At the HSE06+rVV10 on r²SCAN+rVV10 geometries level, single Bi atom on free-standing monolayer 1H-WSe₂ with one Se of the top layer substituted by O (adsorbed from above, 81-atom sheet supercell) shows a highest occupied level relative to vacuum on the atom side of -5.41 eV and a bottom empty electronic level, measured from the vacuum level on the side where the atom sits of -3.58 eV.